First-principles data

wurtzite GaN, complex of boron on the gallium site and manganese on the gallium site, charge -1, spin 5/2, about C1 symmetry, nucleus: Ga with 4 N at 1.91 to 1.96 Å, 3.25 Å from the atom with the most spin / hybrid DFT (HSE06) (remark: the isotropic part lacks core polarization) / principal ⁶⁹Ga hyperfine value (smallest in size) 8.38 MHz / principal ⁶⁹Ga hyperfine value (middle in size) 9.04 MHz / principal ⁶⁹Ga hyperfine value (largest in size) 10.5 MHz